First-principles data

Compound	Space group	Theory	Remark	Result
Mg2SeTe	R-3m	MVS	-	mh* (harmonic average over directions) 0.387 m_0
Al2Cu2S2TeSe	P1	r²SCAN	-	mh* (harmonic average over directions) 0.490 m_0; ω_max(Γ) of the simulation cell 419.8 cm-1; energy of mixing ΔE_mix (reference states: CuAlSTe and CuAlSSe, both in space group Cc) 9.143 meV atom⁻¹
La2YF3Br6	C2/m	r2SCAN+D3(BJ)-ATM	-	mh* (harmonic average over directions) 1.679 m_0; ω_max(Γ) of the simulation cell 462.1 cm-1
Na4ZnP2	R-3m	GGA-PBEsol	-	mh* (harmonic average over directions) 0.819 m_0; Voigt–Reuss–Hill shear modulus 12.97 GPa; VRH-averaged elastic modulus E 33.30 GPa; C11 50.06 GPa; C12 12.47 GPa; C13 10.25 GPa
Mg6TeS5	P31m	TPSS	doubtful	mh* (harmonic average over directions) 0.846 m_0
AuScSr2O6	Fm-3m	GGA-PBEsol	doubtful	mh* (harmonic average over directions) 2.136 m_0
Mg2SnSiN4	I-42m	DFT-LDA	-	mh* (harmonic average over directions) 1.358 m_0
Cs6Te2SeS	P3	r²SCAN	-	mh* (harmonic average over directions) 1.408 m_0
Sb4Se4ICl3	Cm	HSE06+D3(BJ)	-	mh* (harmonic average over directions) 0.488 m_0; energy of mixing ΔE_mix (reference states: SbSeCl and SbSeI, both in space group R-3m) 3.858 meV atom⁻¹
Mg3Te2S	Cc	DFT-LDA	doubtful	mh* (harmonic average over directions) 0.591 m_0
GaIn2PAs2	Imm2	mTASK	-	mh* (harmonic average over directions) 0.151 m_0
Al3BN2P2	P-4m2	OFR2	doubtful	mh* (harmonic average over directions) 0.458 m_0
RuFrCl6	R-3	r²SCAN	not the ground state	mh* (harmonic average over directions) 2.663 m_0; Voigt–Reuss–Hill shear modulus 4.73 GPa; VRH-averaged elastic modulus E 12.34 GPa; C11 18.60 GPa; C12 6.98 GPa; C13 4.46 GPa
ZnCd2PbSe4	Pm	r²SCAN	-	mh* (harmonic average over directions) 0.821 m_0
Mg5STe4	Imm2	GGA-PBEsol	-	mh* (harmonic average over directions) 0.593 m_0; Voigt–Reuss–Hill shear modulus 12.67 GPa; VRH-averaged elastic modulus E 34.29 GPa; Poisson's ratio νH in the Hill approximation 0.354; polycrystalline P-wave velocity 3.956 km/s
TiLi2Na2O4	C2/m	GGA-PBEsol	doubtful	mh* (harmonic average over directions) 1.257 m_0
SrPtO3	Imma	HLE17	-	mh* (harmonic average over directions) 1.910 m_0
LiNa2PSe4	I-4	AM05	-	mh* (harmonic average over directions) 0.950 m_0
As4Se5	P21/m	r2SCAN+D3(BJ)	-	mh* (harmonic average over directions) 0.905 m_0; Voigt–Reuss–Hill shear modulus 8.46 GPa; VRH-averaged elastic modulus E 21.28 GPa; Poisson's ratio νH in the Hill approximation 0.258
Al4PAs2Sb	I-4	r²SCAN	-	mh* (harmonic average over directions) 0.281 m_0; Voigt–Reuss–Hill shear modulus 42.89 GPa; VRH-averaged elastic modulus E 107.7 GPa; C11 112.9 GPa; C12 53.61 GPa
In2SSe2	I41md	TASK	-	mh* (harmonic average over directions) 0.615 m_0
CaGa2SiN4	I-42m	r2SCAN+D3(BJ)	-	mh* (harmonic average over directions) 1.014 m_0
In2CdZnLi2Se6	P1	r²SCAN	-	mh* (harmonic average over directions) 0.482 m_0; ω_max(Γ) of the simulation cell 384.2 cm-1; energy of mixing ΔE_mix (reference states: LiCdInSe3 and LiZnInSe3, both in space group Cm) 1.455 meV atom⁻¹
PtSnHf2S8	C2/m	HSE	doubtful	mh* (harmonic average over directions) 0.682 m_0